Simulation summary

gaseous Ca(allyl)2 (name: bis(allyl)calcium) was studied in ωB97X-D3(BJ), where its shortest Ca–C bond length (central atom to ligand) equals 2.531 Å, its longest centre–ligand distance r_max(Ca–C) equals 2.569 Å and its allyl-Ca-allyl angle equals 174 degrees. Within PBE0-D3(BJ), gaseous Ca(C5Me5)2 is found to have a min. d(Ca-C) (central atom–ligand) of 2.589 Å, a maximum centre–ligand Ca–C bond distance of 2.592 Å, an IAO partial charge of the central Ca atom of 1.91 e and a Q_Bader of the central Ca of 1.47 e.